First-principles data

PdIn2 (space group Fm-3m) / PBEsol / bulk modulus K: 91 GPa
TiMnRhGe (space group F-43m) / PBEsol / bulk modulus K: 228 GPa